{"formula": "pristine Rh(111)", "case": "surface Rh atom (bonded to 9 Rh, and to C of the adsorbate; 0.1 Å above the adsorbate-free surface's top heavy atom) beside intact adsorbed Ru(EtCp)2, surface coverage 1.01 nm⁻²", "xc": "r2SCAN+rVV10", "remark": "partly dissociated, with a bond stretched by over 18%", "shortest Rh–Rh bond length [angstrom]": 2.65, "upper end of the Rh–Rh bond-length range [angstrom]": 2.77, "d(Rh–C_ads) [angstrom]": 2.09}